First-principles data

compound; space group; system; method; remark; result
gaseous CaH⁻; -; singlet, anion of: calcium monohydride; ωB97X-D3(BJ); -; "zero-point energy 0.067 eV; harmonic wavenumber 1079 cm-1"
scandium trialuminide (Al3Sc); Pm-3m; random distribution of interstitial hydrogen, 12.0 for every 100 sites of the host lattice, starting from the site picked by a density functional theory search; PBEsol; the interstitials may not be on their most stable site; "density 3.04 g/cm³; volume change from the perfect crystal with as many sites (uncertain by 0.5 points or more) 1.9 %"
titanium trialuminide (TiAl3); I4/mmm; carbon interstitial, ground-state configuration, C adjacent to 4 Al and 2 Ti; r²SCAN; -; "shortest C-Al distance 1.99 Å; shortest C-Ti distance 2.02 Å; distance of C from the nearest ideal Ti site 1.91 Å"
monoclinic Hf0.5Zr0.5O2, space group P21/c, doped with strontium (6.25% of cation sites) and containing 3.12% compensating oxygen vacancies; -; cell and ions relaxed to zero stress, single Hf15Zr15Sr2O62 SQS cell; LDA; not checked against measurements; "shortest edge of the pseudocubic cell 5.072 Å; middle edge of the pseudocubic cell 5.196 Å; longest edge of the pseudocubic cell 5.240 Å"
wurtzite AlN; P63mc; interstitial H next to interstitial H, in its lowest form at each charge; HSE06; "the pair may not be bound; not checked against measurements"; "relaxation volume (charge +2, Fermi level at the valence band top) 9.1 Å³; relaxation volume (charge +2, Fermi level at the conduction band bottom) 23.1 Å³; slope of the formation energy with tensile biaxial strain in the (001) plane (charge +2, Fermi level at the valence band top) 23 meV/%; slope of the formation energy with tensile strain under uniaxial stress along [100] (charge +2, Fermi level at the valence band top, minimum over orientations) -10 meV/%; slope of the formation energy with tensile strain under uniaxial stress along [100] (charge +2, Fermi level at the valence band top, maximum over orientations) 17 meV/%"
amorphous In2O3 (a-In2O3); -; "In atom (neighbours O at 2.07, 2.11, 2.12 and 2.27 Å; nearest metal In at 3.04 Å; 2.11 Å from the defect) at an O vacancy (charge +1; the missing O was bonded to 3 In; nearest metals In at 2.0 Å, In at 2.1 Å, In at 2.5 Å, In at 3.4 Å and In at 3.7 Å)"; r²SCAN; "a learned potential made the glass; this form is never the stable one in HSE06"; "net s spin on the atom (in its PAW sphere) 0.038 electrons; net p spin on the atom (in its PAW sphere) 0.052 electrons; net d spin on the atom (in its PAW sphere) 0.011 electrons"
wurtzite Al0.67Sc0.33N with B on 16.7% of the cation sites; -; (0001) film at -2% biaxial strain, one quasi-random Al24Sc16B8N48 cell, uniform polarization reversal through the layered hexagonal structure; PBEsol; -; spontaneous polarization (half the charge switched along c) 111.4 μC/cm²
bare Cu(111) slab; -; reaction AlHMe2 → AlHMe* + Me* (AlHMe2 = hydridodimethylaluminium), 0.88 nm² supercell; RPBE//r2SCAN+rVV10; not checked against measurements; reaction energy (from the separated reactants to the adsorbed products) -0.03 eV